Task: estimate the DFT (r2SCAN) result for B on Ga's site next to Cd on Ga's site in wurtzite GaN in P63mc (charge -1, C1 symmetry, local vibrational mode: the 4th highest of 7, in a phonon gap).
Answer: modal KE fraction (N neighbour, 1.71 Å from defect B) 0.37, kinetic energy distribution (KED) fraction for the B atom in the defect 0.26, modal KE fraction (N neighbour, 1.69 Å from defect B) 0.18 and angle between the c axis and the displacement of the defect B atom 24 deg